Computed values

| formula | space group | system | functional | substitution energy [eV] |
|---|---|---|---|---|
| tetragonal Sc6ZnSnN8 | P-42m | Y_Sc (site 2 of 3), 1-in-12 replacement | DFT-PBEsol | 0.56 |